Si nitride Si-N bond cleavage by F⁻ (Si(NHSiH$_{3}$)$_{3}$-NH$_{2}$ cluster, water as solvent), 3 further explicit waters, etchant at 1 mol/L, associative path by B3LYP-D4/C-PCM (remark: this method missed its lab check; ωB97M-V's Si-N barriers are far below those from measured etch rates) -> Gibbs free energy at 25 °C of the upper point relative to the lower point (points taken from the ωB97M-V barrier) 73.0 kJ/mol